Simulation summary

Task: estimate the r²SCAN on r²SCAN+rVV10 geometries result for a surface Ir atom (bonded to H and 9 Ir; 1.2 Å below the adsorbate-free surface's top heavy atom; one of 3 alike) beside intact adsorbed GaEt3 on (111) surface of iridium with 25% of its fcc hollows occupied by oxygen in a 2×2 superstructure (adsorbate coverage of 0.98 per nm²) (remark: at best metastable, as a reacted form is lower).
Answer: Bader charge of Ir (ground state) -0.03 e and Bader charge of Ir (with the core hole, counting its charge) -0.18 e

Task: estimate the r²SCAN+rVV10 result for single Ir atom on free-standing pristine h-BN monolayer (in its adsorbed configuration).
Answer: Bader charge of Ir -0.05 e, Hirshfeld moment of Ir 2.60 μB, net spin moment 3 μB, shortest Ir-B distance 2.41 Å and shortest Ir-N distance 2.46 Å

Q: What does r²SCAN give for amorphous Cu50Zr50 with one added Ir atom (largest interstitial voids as initial sites, relaxed, arithmetic mean over sites) (remark: a learned potential made the glass)?
A: The Bader charge of Ir (at rest) is -1.99 e, the Bader volume of Ir (at rest) is 23.9 Å³, the magnetic moment of Ir (at rest) is 0.0 μB and the distance from Ir to its nearest atom (at rest) is 2.52 Å.

Q: What does r²SCAN give for Ir on Ta's site in amorphous Ta4N (mean over sites) (remark: a learned potential made the glass)?
A: The Bader charge of Ir is -1.45 e, the Bader volume of Ir is 21.6 Å³, the magnetic moment of Ir is 0.0 μB and the distance from Ir to its nearest atom is 2.31 Å.

Task: estimate the r²SCAN result for amorphous TaB2 with one added Ir atom (largest interstitial voids as initial sites, relaxed, arithmetic mean over sites) (remark: a learned potential made the glass).
Answer: Bader charge of Ir (at the easiest hop's saddle) -0.91 e, Bader volume of Ir (at the easiest hop's saddle) 17.8 Å³, magnetic moment of Ir (at the easiest hop's saddle) 0.0 μB and distance from Ir to its nearest atom (at the easiest hop's saddle) 2.09 Å

Q: What does r²SCAN+rVV10 give for one Ir atom on free-standing monolayer 1H-MoS2 with one S vacancy in the upper face, at 2% biaxial tension (where it lands from below)?
A: The Bader charge of Ir is 0.21 e, the Hirshfeld moment of Ir is 0.63 μB, the net spin moment is 1 μB, the shortest Ir-S distance is 2.21 Å and the shortest Ir-Mo distance is 2.64 Å.

Q: What does r²SCAN give for an extra Ir atom in amorphous Ta36Si14N50 (relaxed from the largest voids, mean over sites) (remark: a learned potential made the glass)?
A: The Bader charge of Ir (at rest) is -0.61 e, the Bader volume of Ir (at rest) is 20.2 Å³, the magnetic moment of Ir (at rest) is 0.0 μB and the distance from Ir to its nearest atom (at rest) is 2.04 Å.

Task: estimate the rev-vdW-DF2 result for one Ir atom on free-standing pristine monolayer 1H-TaS2 (where it lands).
Answer: Bader charge of Ir -0.25 e, Hirshfeld moment of Ir 0.00 μB, net spin moment 0 μB, shortest Ir-S distance 2.25 Å and shortest Ir-Ta distance 2.66 Å

Q: What does r²SCAN give for Ir substituting for Ti in amorphous Ti42C17N41 (site-averaged) (remark: a learned potential made the glass)?
A: The Bader charge of Ir is 0.47 e, the Bader volume of Ir is 16.2 Å³, the magnetic moment of Ir is 0.0 μB and the distance from Ir to its nearest atom is 1.98 Å.

Task: estimate the r²SCAN result for Ir on Ta's site in amorphous Ta75Si25 (mean over sites) (remark: a learned potential made the glass).
Answer: Bader charge of Ir -1.92 e, Bader volume of Ir 21.7 Å³, magnetic moment of Ir 0.0 μB and distance from Ir to its nearest atom 2.39 Å

Task: estimate the r²SCAN result for amorphous Ru72B28 with one added Ir atom (largest interstitial voids as initial sites, relaxed, arithmetic mean over sites) (remark: a learned potential made the glass).
Answer: Bader charge of Ir (at rest) -0.45 e, Bader volume of Ir (at rest) 15.8 Å³, magnetic moment of Ir (at rest) 0.0 μB and distance from Ir to its nearest atom (at rest) 2.12 Å

Q: What does r²SCAN give for Ir on W's site in amorphous W64B20N16 (mean over sites) (remark: a learned potential made the glass)?
A: The Bader charge of Ir is -0.72 e, the Bader volume of Ir is 16.9 Å³, the magnetic moment of Ir is 0.0 μB and the distance from Ir to its nearest atom is 2.14 Å.

Task: estimate the r²SCAN on r²SCAN+rVV10 geometries result for an Ir atom (bonded to 6 O) of gaseous tris(acetylacetonato)iridium (Ir(acac)3) (isolated gas-phase molecule).
Answer: Bader charge of Ir (ground state) 1.57 e and Bader charge of Ir (with the core hole, counting its charge) 1.53 e

Task: estimate the r²SCAN result for Ir on Zr's site in amorphous Zr41Si11N48 (mean over sites) (remark: a learned potential made the glass).
Answer: Bader charge of Ir 0.12 e, Bader volume of Ir 20.1 Å³, magnetic moment of Ir 0.0 μB and distance from Ir to its nearest atom 2.08 Å

Task: estimate the r²SCAN+rVV10 result for one Ir atom on a free-standing trigonal-prismatic (1H) MoSe2 monolayer lacking one Se atom in the upper face and the Se atom directly beneath it (in its adsorbed configuration).
Answer: Bader charge of Ir -0.53 e, Hirshfeld moment of Ir 0.73 μB, net spin moment 1 μB and shortest Ir-Mo distance 2.50 Å

Task: estimate the r²SCAN result for Ir substituting for Ti in amorphous TiSi (site-averaged) (remark: a learned potential made the glass).
Answer: Bader charge of Ir -1.77 e, Bader volume of Ir 22.2 Å³, magnetic moment of Ir 0.0 μB and distance from Ir to its nearest atom 2.39 Å